Q: What does HSE06+SOC give for holes in the valence band of Hf2O(PO4)2 (hafnium oxide phosphate) [Cmce]?
A: The maximum power factor per unit relaxation time (PF/τ) at 300 K is 8.7 ×10¹⁰ W/(m K² s), the maximum power factor per unit relaxation time (PF/τ) at 600 K is 16 ×10¹⁰ W/(m K² s) and the maximum power factor per unit relaxation time (PF/τ) at 900 K is 20 ×10¹⁰ W/(m K² s).

Q: What does HSE06+SOC give for electrons in SrYScTe4 [P2/m]?
A: The maximum power factor per unit relaxation time (PF/τ) at 300 K is 7.7 ×10¹⁰ W/(m K² s), the maximum power factor per unit relaxation time (PF/τ) at 600 K is 26 ×10¹⁰ W/(m K² s) and the maximum power factor per unit relaxation time (PF/τ) at 900 K is 48 ×10¹⁰ W/(m K² s).

Q: What does HSE06+SOC give for holes in the valence band of Sn2MgLa [I-42m]?
A: The maximum power factor per unit relaxation time (PF/τ) at 300 K is 1.6 ×10¹⁰ W/(m K² s), the maximum power factor per unit relaxation time (PF/τ) at 600 K is 4.6 ×10¹⁰ W/(m K² s) and the maximum power factor per unit relaxation time (PF/τ) at 900 K is 6.6 ×10¹⁰ W/(m K² s).

Q: What does HSE06+SOC give for electrons in CdAl4As4S [R3m]?
A: The maximum power factor per unit relaxation time (PF/τ) at 300 K is 9.2 ×10¹⁰ W/(m K² s), the maximum power factor per unit relaxation time (PF/τ) at 600 K is 25 ×10¹⁰ W/(m K² s) and the maximum power factor per unit relaxation time (PF/τ) at 900 K is 41 ×10¹⁰ W/(m K² s).

Q: What does HSE06+SOC give for conduction electrons in SrBi2Nb2O9 (strontium bismuth niobate) [Cmc2_1]?
A: The maximum power factor per unit relaxation time (PF/τ) at 300 K is 8.6 ×10¹⁰ W/(m K² s), the maximum power factor per unit relaxation time (PF/τ) at 600 K is 18 ×10¹⁰ W/(m K² s) and the maximum power factor per unit relaxation time (PF/τ) at 900 K is 29 ×10¹⁰ W/(m K² s).

Q: What does HSE06+SOC give for holes in the valence band of Bi2GeO5 [Cmc2_1]?
A: The maximum power factor per unit relaxation time (PF/τ) at 300 K is 9.4 ×10¹⁰ W/(m K² s), the maximum power factor per unit relaxation time (PF/τ) at 600 K is 22 ×10¹⁰ W/(m K² s) and the maximum power factor per unit relaxation time (PF/τ) at 900 K is 27 ×10¹⁰ W/(m K² s).

Q: What does r2SCAN+SOC give for holes in the valence band of marcasite-type ruthenium diphosphide (remark: The undoped crystal's own electrons and holes change the coefficient by 10 μV/K or more up to 10¹⁸ per cm³ at 600 K and up to 10¹⁹ at 900 K, and the second set's often at heavier doping and lower temperature too. Those values hang on the gap, and on giving electrons and holes the same relaxation time. r2SCAN usually makes a gap too narrow. HSE06 gives these bands a gap of 1.05 eV)?
A: The maximum power factor per unit relaxation time (PF/τ) at 300 K is 22 ×10¹⁰ W/(m K² s), the maximum power factor per unit relaxation time (PF/τ) at 600 K is 68 ×10¹⁰ W/(m K² s) and the maximum power factor per unit relaxation time (PF/τ) at 900 K is 110 ×10¹⁰ W/(m K² s).

Task: estimate the HSE06+SOC result for holes in the valence band of Ti2Sr3O5F4 [I4/mmm].
Answer: maximum power factor per unit relaxation time (PF/τ) at 300 K 9.1 ×10¹⁰ W/(m K² s), maximum power factor per unit relaxation time (PF/τ) at 600 K 20 ×10¹⁰ W/(m K² s) and maximum power factor per unit relaxation time (PF/τ) at 900 K 29 ×10¹⁰ W/(m K² s)

Q: What does r2SCAN+SOC give for conduction electrons in LiRbS [P4/nmm]?
A: The maximum S²σ/τ at 600 K for abs(S) ≥ 100 μV/K is 6.7 ×10¹⁰ W/(m K² s) and the maximum S²σ/τ at 900 K for abs(S) ≥ 100 μV/K is 13 ×10¹⁰ W/(m K² s).

Q: What does HSE06+SOC give for holes in the valence band of tetragonal silver indium selenide?
A: The maximum power factor per unit relaxation time (PF/τ) at 300 K is 7.0 ×10¹⁰ W/(m K² s), the maximum power factor per unit relaxation time (PF/τ) at 600 K is 25 ×10¹⁰ W/(m K² s) and the maximum power factor per unit relaxation time (PF/τ) at 900 K is 45 ×10¹⁰ W/(m K² s).

Task: estimate the r2SCAN+SOC result for electrons in Sr2CaSe3 [P-3m1].
Answer: maximum power factor per unit relaxation time (PF/τ) at 300 K 10 ×10¹⁰ W/(m K² s), maximum power factor per unit relaxation time (PF/τ) at 600 K 29 ×10¹⁰ W/(m K² s) and maximum power factor per unit relaxation time (PF/τ) at 900 K 52 ×10¹⁰ W/(m K² s)

Task: estimate the HSE06+SOC result for conduction electrons in RbGaCl4 (rubidium tetrachlorogallate) [Pnma].
Answer: maximum S²σ/τ at 300 K for abs(S) ≥ 100 μV/K 3.0 ×10¹⁰ W/(m K² s) and maximum S²σ/τ at 600 K for abs(S) ≥ 100 μV/K 8.2 ×10¹⁰ W/(m K² s)